First-principles data

1. KNa4SbO5 [C2/m]: r2SCAN meta-GGA computed E_g (direct) 2.21 eV, bandgap calculated with spin–orbit coupling (SOC) 1.92 eV
2. TiLiCl4 [#10]: HSE06 hybrid DFT computed E_g (direct) 2.94 eV
3. AuCs3I2 [#71]: HSE06 hybrid DFT computed E_g (direct) 3.95 eV, bandgap calculated with spin–orbit coupling (SOC) 3.76 eV, computed smallest same-k valence-to-conduction gap with SOC 3.88 eV
4. SnCrLiF6 [#149]: r²SCAN+U computed E_g (direct) 3.43 eV, bandgap calculated with spin–orbit coupling (SOC) 3.04 eV
5. Be2Br3Cl [#8]: HSE06 hybrid DFT computed E_g (direct) 6.86 eV, bandgap calculated with spin–orbit coupling (SOC) 6.72 eV
6. ZnV2O4 [Cm]: HSE06 hybrid DFT computed E_g (direct) 2.91 eV
7. AgHF5 [#2]: HSE06 hybrid DFT computed E_g (direct) 1.80 eV
8. YKGeCl6 [#163]: HSE06 hybrid DFT computed E_g (direct) 5.17 eV, bandgap calculated with spin–orbit coupling (SOC) 5.11 eV
9. NaCaTiTaO6 [Pc]: HSE06 hybrid DFT computed E_g (direct) 4.11 eV, bandgap calculated with spin–orbit coupling (SOC) 4.04 eV, computed smallest same-k valence-to-conduction gap with SOC 4.07 eV
10. RaGdF5 [C2/c]: HSE06 hybrid DFT computed E_g (direct) 8.93 eV, bandgap calculated with spin–orbit coupling (SOC) 8.67 eV
11. VTe3 [P21/c]: HSE06 hybrid DFT computed E_g (direct) 0.90 eV
12. AmIF [P4/nmm]: HSE06 hybrid DFT computed E_g (direct) 2.73 eV